DFT results

Task: estimate the r²SCAN result for a Mo atom occupying a C lattice site (Mo_C) in 4H-SiC (on the 2b site with 4 Si neighbours at a mean 1.88 Å).
Answer: nearest-neighbour Mo–Si distance, charge state 0 2.19 Å, off-centre displacement of the Mo atom at charge 0 1.10 Å, nearest-neighbour Mo–Si distance, charge state -1 2.24 Å and off-centre displacement of the Mo atom at charge -1 1.11 Å